Calculations on monoclinic ordered Hf₀.₅Zr₀.₅S₂ in Pc with PBEsol yield a ⟨d⟩ from the Zr site to its 7 NNs of 2.603 angstrom.
With PBEsol, we obtain for HfZrO4 in P21 a ⟨d⟩ from the Zr site to its 7 NNs of 2.155 angstrom.
With PBEsol, we obtain for monoclinic Hf₂Zr₂Si₃Ge in Pm a ⟨d⟩ from the Zr site to its 7 NNs of 2.771 angstrom.
Calculations on baddeleyite (ZrO₂) with PBEsol yield a ⟨d⟩ from the Zr site to its 7 NNs of 2.153 angstrom.